Calculated properties

Calculations on ZnMgGeSe₂S₂ in C2, #5 with PBEsol+D3(BJ) yield an average volume per atom of 21.7 Å³ per atom.
Calculations on CaMg₂CdO₄ (calcium magnesium cadmium oxide) in Cmmm, #65 (+3% (001) biaxial strain) with DD-RSH-CAM yield a calculated VBM–CBM gap of 4.93 eV.
With HSEsol, we obtain for BaSrIrGa in R3m an average volume per atom of 34.0 Å³ per atom.
Calculations on ZnSiSb₂ in I4̄2d, #122 ((100)-plane biaxial strain: +1%, cell clamped out of plane) with HSE yield a lowest q = 0 optical phonon frequency ν_opt (minus sign if imaginary) of 61.08 1/cm.
Calculations on the Ti-Nb-Mo compound TiNbMo₄ in F4̄3m, #216 with MACE-MPA-0 (machine-learned potential) yield a Voigt–Reuss–Hill shear modulus of 72.55 GPa, a Young's modulus E in the Hill approximation of 195.1 GPa, a second-order elastic constant C11 of 278.5 GPa, a second-order elastic constant C12 of 174.8 GPa, a second-order elastic constant C44 of 90.85 GPa and a νH of 0.345.
With optB88-vdW, we obtain for Cu₃SbS₄ in P4̄3m, #215 (uniaxial [111] strain of +2.4%) a DOS within ~0.2 eV of EF of 0.425 states/eV per atom, a strain energy per atom of 2.543 meV per atom and a uniaxial normal stress (compression negative) of 1.663 GPa.
With PET-MAD-S 1.6 (machine-learned potential), we obtain for RbCs2K2F5 in C2/m a ΔEf of -2.90 eV atom⁻¹.
Calculations on Ir₂In₂B (iridium indium boride) in C2/m, #12 with LDA yield a DOS within ~0.4 eV of EF of 0.326 states/eV per atom.